DFT results

At the r²SCAN level, a Si dangling bond with two Si and one O back-bonds near the SiO$_2$/Si(001) interface (model 3) (0.7 Å into the Si from interface 2, total charge 0, reaction: Si-H + HF → Si-F + H2) (remark: one path at one site in one model; an end point may not be fully relaxed; not checked against measurements) shows an initial-state energy E$_{IS}$ referenced to the isolated neutral passivated dangling bond and HF(g) of 0.00 eV, a transition state (TS) energy with the non-interacting neutral passivated defect and HF gas molecule as the reference of 1.22 eV and an E(separated products) − E(separated reactants) of -1.14 eV.